WNbS4 (Pm), 2D slab, 1 layer / PBE+D3(BJ) / average DOS within approximately ±0.2 eV of the Fermi level: 0.486 states/eV per atom
Ni4Pd4PtFe3 (Pm) / EAM (force field) / bulk modulus K: 158 GPa
Pt2SSe3 (P-3m1) / GFN1-xTB (tight binding) / average DOS within approximately ±0.4 eV of the Fermi level: 0.327 states/eV per atom
ordered MgS0.5Te0.5 (P3m1) / LDA (remark: doubtful: it includes the strain energy of another functional's geometry) / formation energy from the elements: -1.1 eV per atom
Nb6BC3 (Amm2) / r²SCAN / formation energy from the elements: -0.4 eV per atom
zinc-blende HfC (F-43m), neutral Hf vacancy, 32-atom cell / vdW-DF-cx / net spin magnetic moment per cell: 2.049 μB / maximum site-projected spin moment: 0.315 μB
Sn2Pb4Se4TeS (Amm2) / GGA-PBEsol / ΔH_mix relative to Pb2SnSe2Te (I4mm) and Pb2SnSe2S (I4mm): 10.57 meV/atom
HfTiO4 (Pmma), (100) surface, 7.8 Å film / PET-OMAD-S (machine-learned potential) / surface energy γ: 0.9 J m-2